DFT results

Co3 Cr1 Zr2 in R-3m was studied in r2SCAN + SOC, where its local orbital moment on Zr for spin quantisation along the c axis equals -0.020 μ_B, its m_L(Zr) with spins along the a direction equals -0.018 μ_B and its m_L(Cr) with spins along the a direction equals -0.007 μ_B. Within r2SCAN+rVV10, the 197Au Mössbauer spectrum of Y6AuTe2 in Pnma is found to have a QS(Au) of 2.49 mm/s, a zz component of the Au electric-field-gradient tensor in its principal axis system of 23.2 ×10²¹ V/m² and a quadrupole asymmetry parameter for gold of 0.29. Au-197 Moessbauer spectrometry of Au1 Co1 Hf4 in P4/mmm was studied in DFT (r2SCAN), where its QS(Au) equals -2.19 mm/s, its zz component of the Au electric-field-gradient tensor in its principal axis system equals -20.7 ×10²¹ V/m² and its quadrupole asymmetry parameter for gold equals 0.00. Within DFT (r2SCAN), Ni2AuIn in I-4m2 is found to have a zz component of the Au electric-field-gradient tensor in its principal axis system of 7.60 ×10²¹ V/m², a quadrupole asymmetry parameter for gold of 0.00, an absolute value of eQV_zz/h at the gold nucleus of 101 MHz and a frequency of the uppermost Au NQR line of 50.3 MHz. Within r2SCAN + SOC, Ge5 Se1 Te4 in C2/m (remark: The undoped crystal's own electrons and holes change the coefficient by 10 μV/K or more up to 10¹⁸ per cm³ at 300 K, up to 10¹⁹ at 600 K and up to 10²⁰ at 900 K, and the second set's often at heavier doping and lower temperature too. Those values hang on the gap, and on giving electrons and holes the same relaxation time. r2SCAN usually makes a gap too narrow. HSE06 gives these bands a gap of 0.27 eV) is found to have a 900 K intrinsic carrier concentration of 3.1e+19 per cm³. V2AuGa in P4/mmm was studied in DFT (r2SCAN), where its zz component of the Au electric-field-gradient tensor in its principal axis system equals -32.1 ×10²¹ V/m² and its quadrupole asymmetry parameter for gold equals 0.00. Within DFT (r2SCAN), Ir1 Li2 Si3 in P63/mmc is found to have an absolute value of eQV_zz/h at the iridium nucleus of 278 MHz, a frequency of the uppermost Ir NQR line of 139 MHz and a quadrupole asymmetry parameter for silicon of 0.16. Within DFT (r2SCAN), Au-197 Moessbauer spectrometry of Au1 Ga3 Mg3 Pd2 in P-62m is found to have a QS(Au) of 2.21 mm/s, a zz component of the Au electric-field-gradient tensor in its principal axis system of 20.8 ×10²¹ V/m² and a quadrupole asymmetry parameter for gold of 0.00. Within DFT (r2SCAN), Ca2 Cu3 Ir1 in R-3m is found to have a zz component of the Ir electric-field-gradient tensor in its principal axis system of -30.7 ×10²¹ V/m² and a quadrupole asymmetry parameter for iridium of 0.00. Within DFT (r2SCAN), the 193Ir Mössbauer spectrum of NiCo2IrSe8 in P2/m is found to have a QS(Ir) of 1.22 mm/s, a zz component of the Ir electric-field-gradient tensor in its principal axis system of 7.15 ×10²¹ V/m² and a quadrupole asymmetry parameter for iridium of 0.83. Within DD-RSH-CAM, an As antisite on the Al site (AsAl) in Al1 As3 In2 in I-4m2 is found to have a (+2/+1) double donor level above the valence band of 0.27 eV, a (+2/+1) double donor level below the conduction band of 0.98 eV, a (+1/0) donor level above the valence band of 0.66 eV and a (+1/0) donor level below the conduction band of 0.59 eV. Pt2MnAl in P4/mmm was studied in DFT (r2SCAN), where its zz component of the Pt electric-field-gradient tensor in its principal axis system equals 9.29 ×10²¹ V/m² and its quadrupole asymmetry parameter for platinum equals 0.00. Within r2SCAN+rVV10 with HSE06 band edges, PbS(100) [Fm-3m] on Cu2CdGeSe4(001) [I-42m] is found to have a conduction band offset of PbS with respect to Cu2CdGeSe4 of -0.36 eV. Within DFT (r2SCAN), In1 Rh1 Y4 in F-43m is found to have a number of interstitial electrons per formula unit of 0.14. Mo3Ge(110) [Pm-3n] grown on SiO2(01-11) [P3221] was studied in r2SCAN+rVV10, where its interfacial dipole equals -0.23 eV. Within r2SCAN + SOC, Ca4 O1 P1 Sb1 in I4mm is found to have a S (undoped, 600 K) of -324 uV/K. Within MS2, ZrCl3 in P63/mcm is found to have a local spin moment on Zr of 0.11 μ_B. Au3 C6 Cs2 N6 Na1 in P63/mmc was studied in DFT (r2SCAN), where its polaron effective mass m*_p (electron) equals 0.81 m₀. A vanadium antisite on the Sc site in scheelite-type ScVO4 in I41/a was studied in r2SCAN with HSE06 band edges, where its (0/−1) acceptor level below the conduction band equals 0.57 eV. Bi1 In8 in I4/mmm was studied in DFT (r2SCAN), where its E_above_hull equals 58 meV/atom. Within r2SCAN+rVV10, C14H12Br2HgN2O4 in C2/c is found to have an absolute value of eQV_zz/h at the mercury nucleus of 254 MHz and a frequency of the uppermost Hg NQR line of 133 MHz. Within r2SCAN+rVV10 with HSE06 band edges, Bi2O3(11-1) [P21/c] on YOF(0001) [R-3m] (remark: this method missed its lab check) is found to have a conduction band offset of Bi2O3 with respect to YOF of -2.39 eV. Ru2 Zn1 Zr1 in P4/mmm was studied in r2SCAN + SOC, where its local orbital moment on Zr for spin quantisation along the c axis equals -0.002 μ_B, its local orbital moment on Ru for spin quantisation along the c axis equals 0.024 μ_B, its m_L(Zr) with spins along the a direction equals -0.003 μ_B and its m_L(Ru) with spins along the a direction equals 0.035 μ_B. Al1 Mn1 V2 in Immm was studied in r2SCAN + SOC, where its Mn orbital moment for magnetization along the b axis equals 0.011 μ_B and its m_L(Mn) with spins along the a direction equals 0.010 μ_B.